DFT results

Formula, System, Theory, Remark, net Bader charge of the titanium atom in the ground state [e], "Final-state Bader charge of Ti, including the core-hole charge [e]"
OH-terminated anatase TiO2(001) (4.7 terminal OH nm⁻²), "surface Ti atom (bonded to 5 O, and to O of the adsorbate; 1.6 Å below the adsorbate-free surface's top heavy atom) beside the adsorbed product of the step OH* + HCOOH → O2CH* + H2O, surface coverage 0.78 nm⁻²", r²SCAN on r²SCAN+rVV10 geometries, the real surface's full reconstruction is left out; the product may have lower forms, 2.35, 2.14